monoclinic Co$_{3}$Ho$_{2}$Si$_{5}$ (C2/c, No. 15) / DFT-r2SCAN (remark: 4f moments left out) / d ln μ/d ln V of the magnetic moment μ: 5.68 / bulk modulus B: 151 GPa